According to r²SCAN, the Al-Mn pair (Al on Cu's site and Mn on Cu's site) in Cu (Fm-3m) (108-site supercell) (remark: not checked against measurements; only an order of magnitude, with no vibrational entropy) has a log10 of the equilibrium pairing constant (the pairs' concentration over the product of the lone atoms', all per host atom, in dilute solution at 100 °C) of 1.1 and a log10 of the equilibrium pairing constant (the pairs' concentration over the product of the lone atoms', all per host atom, in dilute solution at 400 °C) of 0.9.
According to RPBE on rescaled r²SCAN geometries, a pair of substitutional silicon (replacing aluminum) and interstitial oxygen atoms in Al (aluminium) (Fm3̄m, No. 225) (108-site supercell) (remark: not checked against measurements; takes r2SCAN's k-mesh correction, which is too large for this functional; may not be converged with the k-mesh; only an order of magnitude, with no vibrational entropy) has a log10 of the equilibrium pairing constant (the pairs' concentration over the product of the lone atoms', all per host atom, in dilute solution at 100 °C) of 1.3 and a log10 of the equilibrium pairing constant (the pairs' concentration over the product of the lone atoms', all per host atom, in dilute solution at 400 °C) of 1.2.